DFT results

* NaSr2AlP3 [C2/m]: r2SCAN meta-GGA second-order elastic constant C11 79.5 GPa, second-order elastic constant C12 33.2 GPa, second-order elastic constant C13 23.2 GPa, second-order elastic constant C22 107 GPa, second-order elastic constant C23 25.6 GPa, second-order elastic constant C33 101 GPa
* LiAg3Br4 [I-42m]: HSE06 hybrid DFT calculated band gap 3.07 eV
* C9H10ClN3O5Ru [P-1]: r2SCAN+rVV10 per-atom electron population of the occupied Ru(4d) states 6.9, barycentre of the filled part of the Ru 4d band referenced to the valence band edge Ev -2.50 eV, per-atom electron population of the occupied C(2p) states 2.5, barycentre of the filled part of the C 2p band referenced to the valence band edge Ev -5.44 eV, per-atom electron population of the occupied O(2p) states 4.5, barycentre of the filled part of the O 2p band referenced to the valence band edge Ev -5.16 eV
* Ta14NbRh [Cmmm]: r2SCAN meta-GGA density of states at the Fermi level 1.01 per eV per atom
* La3AgAl3 [C2/m]: r2SCAN meta-GGA compression modulus 38 GPa
* K3Sr2PtO6 [C2/m]: r2SCAN meta-GGA average atomic basin volume of potassium from Bader analysis 19.0 Å^3, average atomic basin volume of strontium from Bader analysis 16.8 Å^3, average atomic basin volume of platinum from Bader analysis 12.8 Å^3, average atomic basin volume of oxygen from Bader analysis 15.1 Å^3
* La3Cu2Al7 [R-3m]: r2SCAN meta-GGA closest Cu–Al contact distance 2.54 Å, first-neighbor distance r(Al–Al) 2.77 Å, closest La–Cu contact distance 3.26 Å, closest La–Al contact distance 3.31 Å
* ilmenite-type ZnGeO3: r2SCAN meta-GGA splitting of the top two valence bands 0.00 eV